Calculated properties

formula  system  method  remark  common logarithm of the reaction rate constant over the barrier (s⁻¹) at T = 400 °C  common logarithm of the reaction rate constant over the barrier (s⁻¹) at T = 600 °C  common logarithm of the reaction rate constant over the barrier (s⁻¹) at T = 800 °C  common logarithm of the reaction rate constant over the barrier (s⁻¹) at T = 1000 °C
otherwise H-covered Si(001)-2×1 with its in-plane lattice constant strained by −3.0%  reaction Cl* + H* → HCl(g) (recombinative desorption) with one atom from each of two neighbouring top atoms that aren't dimerised (SiH-Cl and SiH-H), 2.22 nm² surface cell  transition-state theory on HSE06-D3(BJ)//r2SCAN+rVV10  r2SCAN+rVV10 missed its lab check on barriers; a lower path may exist  -2.4  1.1  3.3  4.9